Calculated properties

We ran DFT (r2SCAN) on tetragonal PdRhAs(100) surface (P4/nmm) (7.7 Å slab) and found that its mean nearest-neighbour (NN) spacing is 2.413 Å, its film thickness (nucleus to nucleus) is 5.921 Å and its shortest interatomic distance is 2.384 Å. When the (11-20) surface of CoPt2Cu (R3m) (6.7 Å film) is calculated with DFT (r2SCAN), the mean nearest-neighbour (NN) spacing is 2.484 Å, the film thickness (nucleus to nucleus) is 5.330 Å and the shortest interatomic distance is 2.322 Å. We ran DFT (r2SCAN) on the (11-20) surface of LiSrZnF6 (P312) (5.1 Å film) and found that its mean nearest-neighbour (NN) spacing is 1.920 Å, its film thickness (nucleus to nucleus) is 4.613 Å and its shortest interatomic distance is 1.798 Å. When the (0001) surface of Pd3AuSb8 (R-3) (3.8 Å film) is calculated with DFT (r2SCAN), the mean nearest-neighbour (NN) spacing is 2.792 Å, the film thickness (nucleus to nucleus) is 1.797 Å and the shortest interatomic distance is 2.771 Å. We ran DFT-PBEsol on the (001) surface of Mg4Co (C2/c) (15.6 Å film) and found that its mean nearest-neighbour (NN) spacing is 2.519 Å, its film thickness (nucleus to nucleus) is 14.41 Å and its shortest interatomic distance is 2.257 Å. When orthorhombic SrBa2S3(001) surface (Immm) (13.2 Å slab) is calculated with hybrid DFT (HSE06), the mean nearest-neighbour (NN) spacing is 3.033 Å, the film thickness (nucleus to nucleus) is 10.86 Å and the shortest interatomic distance is 2.940 Å. When the (10-10) surface of Y3IrAu2In3 (P-62m) (6.6 Å film) is calculated with DFT (r2SCAN), the mean nearest-neighbour (NN) spacing is 2.812 Å, the film thickness (nucleus to nucleus) is 4.876 Å and the shortest interatomic distance is 2.703 Å. When hexagonal Pd6Ge2As(10-10) surface (P-62m) (17.8 Å slab) is calculated with DFT (r2SCAN), the mean nearest-neighbour (NN) spacing is 2.513 Å, the film thickness (nucleus to nucleus) is 15.87 Å and the shortest interatomic distance is 2.446 Å.